DFT results

MGGAC run on tetragonal RhIrTi4 (P4/mmm) finished: density of states within about 0.2 eV of the Fermi level = 0.370 states/eV per atom
HSE06 run on monoclinic Ga2Mg3Ba(110) slab (C2/m), 8.8 Å thick film finished: density of states within about 0.2 eV of the Fermi level = 0.518 states/eV per atom
vdW-DF-C09 run on Y3IrAg2 (P-3m1) finished: density of states within about 0.2 eV of the Fermi level = 0.683 states/eV per atom
PBEsol run on tetragonal Ga5FeRu4(110) slab (P4/mmm), 8.4 Å thick film finished: density of states within about 0.2 eV of the Fermi level = 0.906 states/eV per atom, spin polarisation near the Fermi level = -3.20 %, largest spin moment on one atom = 2.397 μB
HSEsol run on Ca3InGa (Cmcm) finished: density of states within about 0.2 eV of the Fermi level = 0.385 states/eV per atom
optB88-vdW run on hexagonal In2Rh4LaCa(11-20) slab (P-6m2), 6.8 Å thick film finished: density of states within about 0.2 eV of the Fermi level = 0.963 states/eV per atom
HSE12 run on ZnBa2, (110) surface slab, roughly 12 angstroms thick finished: density of states within about 0.2 eV of the Fermi level = 0.761 states/eV per atom
MS-PBEl run on orthorhombic Cr2Ti3N5(001) slab (Immm), 21.9 Å thick film finished: density of states within about 0.2 eV of the Fermi level = 0.322 states/eV per atom, spin polarisation near the Fermi level = -29.24 %, largest spin moment on one atom = 2.483 μB
HSE06 run on tetragonal AlZnCa4 (P4/mmm) finished: density of states within about 0.2 eV of the Fermi level = 0.593 states/eV per atom
PBEsol run on orthorhombic Pd3Se(100) slab (Cmcm), 3.8 Å thick film finished: density of states within about 0.2 eV of the Fermi level = 0.742 states/eV per atom
r2SCAN+SOC run on TiIr3 (P63/mmc), (10-11) surface, 9.6 Å film finished: density of states within about 0.2 eV of the Fermi level = 0.771 states/eV per atom
mBEEF run on tetragonal Al5RhRu4(101) slab (P4/mmm), 8.7 Å thick film finished: density of states within about 0.2 eV of the Fermi level = 0.585 states/eV per atom